Calculated properties

| crystal | symmetry | theory | result |
|---|---|---|---|
| monoclinic Li<sub>2</sub>Cu(AsO<sub>4</sub>)(CO<sub>3</sub>) | P2<sub>1</sub>/m, #11 | r2SCAN | electrons per atom (filled shells, Cu 3d) 9.1; band centre from the valence band top (filled shells, Cu 3d) -2.74 eV; electrons per atom (filled shells, C 2p) 1.4; band centre from the valence band top (filled shells, C 2p) -5.90 eV; electrons per atom (filled shells, As 4s) 0.5; band centre from the valence band top (filled shells, As 4s) -9.05 eV |
| monoclinic Y<sub>6</sub>P<sub>2</sub>Te<sub>3</sub>S | C2/m, #12 | r2SCAN+rVV10 | volume 25.4 Å³/atom |